NiNbGe2 [P4/nmm], no spin; OFR2; calculated bandgap energy 0.00 eV
Ag2ScGaS4 [I-42m]; HSE06 hybrid DFT; V/N 23.0 Å³/atom
Y3Pd2Al7 [R-3m]; vdW-DF2; V/N 19.7 Å³/atom
scheelite-type zirconium silicate; HSE06 hybrid DFT; calculated lowest direct band-gap energy E_dir 6.154 eV; directionally averaged hole effective mass (harmonic mean) 1.499 m0